Calculated properties

Boltzmann equation in PET-MAD, on a structure that the potential relaxed and DFT didn't gives rhombohedral K₃NaCaC₃N₆ (R3̄m) (temperature: 300) an average lattice thermal conductivity at room temperature from the Boltzmann transport equation with a machine-learned potential of 1.22 W m-1 K-1, a largest eigenvalue of the κl tensor at room temperature (MLIP + BTE) of 1.26 W m-1 K-1, a smallest principal value of the MLIP-based BTE lattice thermal conductivity tensor at room temperature of 1.15 W m-1 K-1, a ratio of largest to smallest principal lattice thermal conductivity at room temperature from the phonon Boltzmann equation with a machine-learnt potential of 1.10, an average lattice thermal conductivity without isotope scattering at room temperature from the Boltzmann transport equation with a machine-learned interatomic potential of 1.22 W m-1 K-1 and an average fractional linewidth Γ/ω at room temperature from the phonon BTE with an ML potential of 6.49 %.